DFT results

* Ru(0001), with a quarter layer of O in hcp hollows (2×2), surface Ru atom (bonded to 9 Ru, and to N of the adsorbate; 1.1 Å below the adsorbate-free surface's top heavy atom; one of 2 alike) beside reacted Sn(NMe2)4 (split into C6H18N3Sn (on Ru) and C2H6N (on Ru)), coverage 0.99 per nm²: r²SCAN ΔSCF on r²SCAN+rVV10 geometries (remark: its lab check passed, but had no case like this; other products may be lower) core-level Ru 3d5/2 binding energy (from the Fermi level, calibrated to one measured line) 279.70 eV, core-level Ru 3d5/2 binding-energy shift (relative to the substrate's own line) -0.30 eV, initial-state part of the Ru 3d5/2 shift (relative to the substrate's own line) -0.26 eV, final-state (screening) part of the Ru 3d5/2 shift (relative to the substrate's own line) -0.04 eV